Simulation summary

Compound  Space group  System  Method  Remark  Result
Mn2Fe3Ge3  R-3m  -  DFT-LDA  doubtful: it includes the strain energy of another functional's geometry  energy of formation -0.1 eV/atom
Ti4Mo2NiRh  P4/mmm  -  GGA-PBEsol  -  density of states within about 0.4 eV of the Fermi level 0.643 states/eV per atom; energy of mixing from Ti2MoNi and Ti2MoRh in the Fm-3m structure -5.454 meV/atom
CaNiPN(1 0 0) slab  P4/nmm  5.4-Å-thick slab  GGA-PBEsol  -  work function 3.3 eV
Sr5As3  P6_3/mcm  -  r²SCAN  -  lattice constant a 9.015 Å; lattice constant c 7.288 Å
Sc2Mn3Zn3Cd  Cm  -  r²SCAN  -  computed band gap 0.0 eV
BaSnBi2  -  thin (001)-oriented layer, ~9 Å thick, indexed on the ordered crystal's axes  GGA-PBEsol  -  computed band gap 0.0 eV
CaAg4P2  P42/mnm  -  HSE  -  density of states within about 0.4 eV of the Fermi level 0.099 states/eV per atom
Ru2IrSi3(1 0 1) slab  P4/mmm  5.6-Å-thick slab  PBEsol+DMFT  -  largest lasting moment of a d shell in the paramagnet 0.126 μB; largest instantaneous moment of a d shell 1.425 μB; mass enhancement of the quasiparticles 1.095